First-principles data

At the DFT-r2SCAN level, K2NiF4-type Ca$_{2}$SiO$_{4}$ in I4/mmm (+3% shear strain between [001] and [100]) (remark: without LO-TO splitting) shows a highest-frequency Γ mode without LO–TO splitting of 742 cm⁻¹.
At the rVV10 level, 2H-NbS$_{2}$ in P6$_{3}$/mmc shows a DOS near E$_{F}$ (about ±0.2 eV) of 0.960 states/eV per atom.
At the DFT-HSE06 level, Ag3SO4F in P-43m (-1% uniaxial strain along [110]) shows a calculated VBM–CBM gap of 2.61 eV.
At the DFT-PBEsol level, CdGaAsS in R3m shows an average volume per atom of 23.6 Å3/atom.
According to DFT-r2SCAN, CuAl in Pm-3m (+2.4% biaxial strain in the (001) plane) has a DOS near E$_{F}$ (about ±0.2 eV) of 0.267 states/eV per atom, a mean magnitude of the group velocity on the Fermi surface of 9.408 10⁵ m/s and a mean biaxial stress (tension positive) of -0.712 GPa.
According to r²SCAN+D3(BJ), TaTi$_{3}$S$_{4}$Se$_{4}$ in P3m1 has a min. optical phonon freq. at Γ (imag. as negative) of 14.24 cm⁻¹.
At the DFT-PBEsol level, YAl$_{3}$O$_{6}$ in R3 (+1.5% uniaxial strain along [0001]) shows a min. optical phonon freq. at Γ (imag. as negative) of 164.6 cm⁻¹, an average high-frequency dielectric constant of 3.756, a mean long-wavelength refractive index of 1.938 and a double refraction (n$_{e}$ − n$_{o}$) of -0.033.
At the DFT (LDA) level, TiP2O6F2 in P-3m1 (remark: doubtful: it relaxed to a cell whose proportions differ from the given one's by over 8%) shows a calculated VBM–CBM gap of 2.41 eV.